Calculated properties

* Cd2HgZnS4 (P3m1), P3m1 order with 30% unlike pairs: DFT-PBEsol volume per atom 24 A^3/atom
* NaAg3Li4S4 (P-43m): DFT-PBE a 6.050 Å, density 3.768 g/cm3, average nearest-neighbor distance 2.607 Å
* wurtzite magnesium telluride, biaxial ε∥ = -2.4%, (0001) plane: GW (G0W0@PBEsol) calculated E_gap 3.7 eV [measured: unstrained MgTe (β, wurtzite, P63mc): band gap = 3.49 eV (direct)]
* SbVAs2Cl2 (P-6m2), cell parameters taken from SbVAs2Br2: PBE+D3(BJ) near-Fermi-level density of states (DOS, window half-width ≈ 0.2 eV) 0.384 states/eV per atom, DOS spin polarization near EF 27.34 %, maximum local spin moment 0.795 μB
* Sn2SSe3 (P3m1), biaxial ε∥ = -1.5%, (0001) plane: PBE+D3(BJ) E_strained − E_unstrained 4.522 meV per atom, mean in-plane stress (negative in compression) -1.963 GPa
* manganese iron nickel boride (Mn4FeNiB4) (C2/m): SevenNet-l3i5 (machine-learned potential) bulk modulus B 190 GPa
* W2MoS3Se3, sheet, +3.6% uniaxial strain in its plane, at right angles to a shortest lattice vector, other dimensions held: DFT-PBEsol calculated E_gap 1.5 eV
* In4Ga4S3Se5 (P3m1): PBE0@PBE calculated smallest valence-to-conduction band gap at the same k-point 1.909 eV
* silver zinc indium selenide (AgZn2InSe4) (Pm), biaxial ε∥ = -2.4%, (001) plane: DFT (LDA) longest In bond length in the first coordination shell 2.604 Å, strain perpendicular to the (001) plane 2.777 %
* Al2PAs (P3m1): DFT (LDA) softest optical mode frequency at q = 0 (negative if unstable) 49.14 cm⁻¹, mean high-frequency relative permittivity 8.864, long-wavelength index of refraction (isotropic average) 2.977, birefringence Δn (ne − no) 0.000
* Ti6BSn2 (P-62m): LAK near-Fermi-level density of states (DOS, window half-width ≈ 0.2 eV) 0.600 states/eV per atom
* gadolinium manganese aluminum oxide (Gd2MnAlO6) (R-3): PET-OMat-S (machine-learned potential) softest optical mode frequency at q = 0 (negative if unstable) -580.4 cm⁻¹